First-principles data

aqueous cleavage of the Si-O bond of Si(OH)-O at a corner of the prism Si6O9, on the edge between its two triangles, whose other corners bear H (a cluster model of SiO2) by HF, plus 3 explicit H2O, etchant conc. 1 M, proceeding associatively | LC-ωPBE-D3(BJ)/SMD//B3LYP-D4 (remark: this method missed its lab check; the change with temperature is unreliable) | log10 of the Eyring rate per bond in s⁻¹ (80 °C, 1 mol/L of etchant) 1.7
amorphous Al2O3 with 7.2 OH/nm², reaction Hf(NO3)4 → Hf(NO3)3* + NO3*, 1.11 nm² of surface per supercell | r2SCAN+rVV10 (remark: one patch of a glass that a learned potential made; other bonds change too; the slab has a lower form) | Hf-O distance at the transition state (a bond that the reaction forms) 2.22 Å | O-Al distance at the transition state (a bond that the reaction forms) 1.98 Å | Hf-O distance at the transition state (a bond that the reaction breaks, shorter of two) 3.31 Å | Hf-O distance at the transition state (a bond that the reaction breaks, longer of two) 4.01 Å | lower bound on the transition state's imaginary frequency 70 cm-1
ScAgGe (P-62m), relaxed using the r2SCAN functional | r2SCAN meta-GGA | ballistic conductance per area (across the (0001) plane) 0.122 ×10¹⁵ S/m² | ballistic conductance per area (across the (10-10) plane) 0.0552 ×10¹⁵ S/m² | ballistic conductance per area (across the (11-20) plane) 0.0541 ×10¹⁵ S/m² | ballistic conductance per area (across the (10-11) plane) 0.107 ×10¹⁵ S/m²
Lu3Ge4 (Cmcm), r2SCAN-optimized geometry with lattice parameters a < b < c | r2SCAN + spin-orbit coupling | ballistic conductance per area (across the (111) plane) 0.306 ×10¹⁵ S/m²
bare Mo(110) slab, reaction [C6H17N2Si]* + MoO2(acac)2 → acac* + [C6H17N2Si]MoO2(acac)* (MoO2(acac)2 = bis(acetylacetonato)dioxomolybdenum) at a full inhibitor layer of bis(dimethylamino)dimethylsilane (bound by SiMe2(NMe2)2 → SiC6H17N2* + ½ H2; 2.0 per nm²), in-plane cell area 1.54 nm², pressure of the gas 10 Pa | transition-state theory on rev-vdW-DF2//r2SCAN+rVV10 (remark: not checked against measurements; from a constrained structure, not a true saddle; the adsorbed precursor is ionized, so this holds only at about one per cell; with estimated vibrations) | log10 of the rate constant of the reaction from the adsorbed state in s⁻¹ (250 °C) -27.5
dissociative attachment process e + TiCl3(O2CH) → Cl⁻ + TiCl2(O2CH) in the gas phase | ωB97M-V//ωB97X-D3(BJ) (remark: not checked against measurements) | thermochemical threshold energy at 0 K -0.58 eV
NH2/NH-terminated amorphous Si3N4 (4.3 NH2/nm², 4.3 NH/nm²), reaction Ge2H6 → Ge2H5* + H* (with the H going to the surface's N, opening one of the surface's Si-N bonds), 1.16 nm² of surface per supercell | ωB97M-V//r2SCAN+rVV10 with a CCSD(T) cluster correction (remark: not checked against measurements; its edge-sharing tetrahedra may be unusually reactive; one patch of a glass that a learned potential made; the slab has a lower form) | reaction energy (from the separated reactants to the adsorbed products) 0.00 eV
copper (Fm-3m), Ag impurity | RPBE on r2SCAN geometries (remark: the same calculation in r2SCAN missed its lab check on differences between solutes) | equilibrium activation energy of diffusion by vacancies, from its most stable site 1.51 eV
Al- and Ta-codoped o-Hf0.5Zr0.5O2 (Pca2₁), Al at 6.25% and Ta at 6.25% of the cation sublattice, zero external stress, single Hf14Zr14Al2Ta2O64 SQS cell, concerted ferroelectric switching by O migration across the cation layers via Pbcm | r2SCAN+rVV10 | volume per cation site (at the transition state) 32.18 Å³ | theoretical band gap (at the transition state) 4.08 eV
gaseous Se(NH2)2, name: diamidoselenium | B2GP-PLYP-D3(BJ)//ωB97X-D3(BJ) (remark: not checked against measurements) | vertical ionization energy 8.85 eV | adiabatic ionization energy 7.98 eV
sulfur at the Σ7 (321)[-111] symmetric tilt grain boundary in fcc iridium, substituted for the most compressed Ir atom, one solute atom per 0.83 nm² of grain boundary | r2SCAN meta-GGA (remark: this method missed its lab check) | segregation energy from a substitutional site in bulk Ir (negative if bound) -0.18 eV
free-standing 2H-MoSe2 monolayer with an adsorbed P atom | rev-vdW-DF2 | most stable charge with Fermi level in mid gap 0.00 e